Zr6IrGa2 in P-62m
functional: r2SCAN
colour CIELAB (L*): 77
colour CIELAB (a*): 1
colour CIELAB (b*): -1
colour CIELAB (C*): 1

Sc3Ni4Ge2Si2 in Immm
functional: r2SCAN
colour CIELAB (L*): 77
colour CIELAB (a*): 0.00
colour CIELAB (b*): 3
colour CIELAB (C*): 3

Ba2ZnGe2 in C2/m
functional: r2SCAN
colour CIELAB (L*): 77
colour CIELAB (a*): 1
colour CIELAB (b*): 0.00
colour CIELAB (C*): 1

CaZrPd2 in P4/mmm
functional: r2SCAN
colour CIELAB (L*): 76
colour CIELAB (a*): 1
colour CIELAB (b*): 8
colour CIELAB (C*): 8

Hf6MoZn5 in Cmmm
functional: r2SCAN
colour CIELAB (L*): 78
colour CIELAB (a*): 0.00
colour CIELAB (b*): 1
colour CIELAB (C*): 1

CaGeSi in R-3m
functional: r2SCAN
colour CIELAB (L*): 72
colour CIELAB (a*): 3
colour CIELAB (b*): -4
colour CIELAB (C*): 5

HfNi6Sn in P4/mmm
functional: r2SCAN
colour CIELAB (L*): 83
colour CIELAB (a*): 1
colour CIELAB (b*): 13
colour CIELAB (C*): 13

Y3RuGa3Si2 in P-62m
functional: r2SCAN
colour CIELAB (L*): 74
colour CIELAB (a*): 4
colour CIELAB (b*): -7
colour CIELAB (C*): 8